Simulation summary

Task: estimate the PET-OMat-S (machine-learned potential) result for Ru (R-3m).
Answer: softest optical mode frequency at q = 0 (negative if unstable) 129.8 cm^-1

Task: estimate the DFT (PBEsol) result for KZn4P3 (R-3m).
Answer: softest optical mode frequency at q = 0 (negative if unstable) 47.45 cm^-1